Computed values

Q: What does WC give for AlAsO4 (aluminum arsenate) (space group I-4, #82) (using the AlPO4 cell parameters)?
A: The calculated band gap is 4.77 eV.

Task: estimate the PET-OMat-S (machine-learned potential) result for IrOsSrSe6 (space group P312, #149) (remark: doubtful: it relaxed to a cell whose proportions differ from the given one's by over 8%).
Answer: bulk modulus 30 GPa